We ran fully quasi-harmonic phonons in HSE06 (with r2SCAN's k-mesh correction) on orthorhombic yttrium aluminum telluride (Y2AlTe) in Cmcm and found that its α_V/3 (300 K, full QHA, HSE06) is 11.5 ×10⁻⁶ K⁻¹.

When Mg2Zn3SeS4 in Cmc21 is calculated with fully quasi-harmonic phonons in HSE06 (with r2SCAN's k-mesh correction), the α_V/3 (300 K, full QHA, HSE06) is 6.9 ×10⁻⁶ K⁻¹.

When rhombohedral magnesium hafnium oxide (MgHfO3) in R-3 is calculated with fully quasi-harmonic phonons in HSE06 (with r2SCAN's k-mesh correction), the α_V/3 (300 K, full QHA, HSE06) is 8.3 ×10⁻⁶ K⁻¹.

We ran fully quasi-harmonic phonons in HSE06 (with r2SCAN's k-mesh correction) on orthorhombic calcium cobalt oxide (CaCo2O4) in Pnma and found that its α_V/3 (300 K, full QHA, HSE06) is 7.2 ×10⁻⁶ K⁻¹.

When rhombohedral lanthanum scandium oxide (La3ScO6) in R-3 is calculated with fully quasi-harmonic phonons in HSE06 (with r2SCAN's k-mesh correction), the α_V/3 (300 K, full QHA, HSE06) is 8.1 ×10⁻⁶ K⁻¹.

When rock-salt ScN in Fm-3m is calculated with fully quasi-harmonic phonons in HSE06 (with r2SCAN's k-mesh correction), the α_V/3 (300 K, full QHA, HSE06) is 8.1 ×10⁻⁶ K⁻¹. As measured, it has a linear thermal expansion coefficient of 8.4 10⁻⁶/K (face-centred cubic, 293 to 1343 K).

We ran fully quasi-harmonic phonons in HSE06 (with r2SCAN's k-mesh correction) on orthorhombic zirconium indium carbide (Zr4InC2) in Cmcm and found that its α_V/3 (300 K, full QHA, HSE06) is 6.9 ×10⁻⁶ K⁻¹.

We ran fully quasi-harmonic phonons in HSE06 (with r2SCAN's k-mesh correction) on NaBC in P63/mmc and found that its α_V/3 (300 K, full QHA, HSE06) is 8.8 ×10⁻⁶ K⁻¹.